Simulation summary

formula	space group	case	functional	result
tetragonal AsFeLi(100)	P4/nmm	slab thickness = 7.6 Å	DFT (PBEsol)	theoretical E_g 0.00 eV
tetragonal AgIn4Ni(100)	I422	slab thickness = 10.0 Å	DFT (PBEsol)	surface formation energy 0.68 J/m^2
monoclinic CaHNaO4Si	P2_1	neutral vacancy on the O sublattice (V_O) (site 1 of 4), supercell of 32 atoms	PBE0@PBE	theoretical maximum gap around the Fermi energy 5.027 eV; theoretical energy separation between the highest filled and lowest empty states 5.027 eV
monoclinic Ge4Si(001)	C2/m	slab thickness 8.5 Å, H-passivated	DFT (PBEsol)	ionization potential 4.80 eV
monoclinic AlAs2Ga(010)	Cm	slab thickness = 6.0 Å	DFT (PBEsol)	surface formation energy 0.71 J/m^2
orthorhombic CaCu4Li	Cmmm	(100) biaxial strain ε = +0.5% (a {11-20} plane of the underlying hexagonal structure)	DFT (PBE)	unit-cell parameter b 9.297 Å; c 4.195 Å
ScAlB2N4	Pm	-	MACE-MPA-0 (machine-learned potential)	highest Γ-point phonon frequency of the simulation cell 941.0 cm-1
Zn4SeS2Te	Amm2	-	optB88-vdW	volume per atom 23.8 Å³ per atom